First-principles data

With r2SCAN, we obtain for wurtzite Al0.67Sc0.33N with Zn on 2.08% of the cation sites and Hf on 2.08% of the cation sites (stress-free, one quasi-random Al30Sc16HfZnN48 cell, single domain) (remark: not checked against measurements) an elastic constant C11 of 305 GPa, an elastic constant C12 of 148 GPa, an elastic constant C13 of 131 GPa, an elastic constant C33 of 206 GPa and an elastic constant C44 of 100 GPa.
Calculations on wurtzite GaN containing 6.25 at.% boron relative to total cations (σ = 0, monodomain, single SQS configuration, Ga45B3N48) with r2SCAN+rVV10 (remark: not checked against measurements) yield an elastic constant C11 of 379 GPa, an elastic constant C12 of 139 GPa, an elastic constant C13 of 101 GPa, an elastic constant C33 of 418 GPa and an elastic constant C44 of 102 GPa.
Calculations on Hf0.5Zr0.5O2:Y (Pca2₁, 6.25% cation-site substitution, 1.56% of O sites vacant for charge balance) (coherently strained (111) film, +2% biaxial, disorder represented by one Hf15Zr15Y2O63 quasirandom cell, single ferroelectric domain, 1-axis long, 3-axis parallel to the fluorite-referenced polarization) with PBEsol (remark: not checked against measurements) yield an elastic constant C11 of 293 GPa, an elastic constant C22 of 355 GPa, an elastic constant C33 of 355 GPa, an elastic constant C23 of 111 GPa, an elastic constant C13 of 85 GPa and an elastic constant C12 of 108 GPa.
With PBEsol, we obtain for polar o-phase HfO2 with Zr replacing 75% of the cations plane by plane, in adjacent cation planes normal to its b axis (stress-free Zr24Hf8O64 cell, monodomain, 1 = long axis, 3 = polarization direction with fluorite as the nonpolar reference) (remark: not checked against measurements) an elastic constant C11 of 375 GPa, an elastic constant C22 of 382 GPa, an elastic constant C33 of 370 GPa, an elastic constant C23 of 127 GPa, an elastic constant C13 of 114 GPa and an elastic constant C12 of 149 GPa.